formula & system & method & remark & trap level E_t − E_v (-1/-2) [eV] & trap depth E_c − E_t (-1/-2) [eV] \\
\hline
monoclinic HfO2 & Be on the Hf site, total magnetic moment 1 μB for q = -1 and 0 μB for q = -2 & DFT (r2SCAN) & it has rearranged away from the named sites; one charge is never the lowest (negative U); this method missed its lab check & 0.31 & 4.28 \\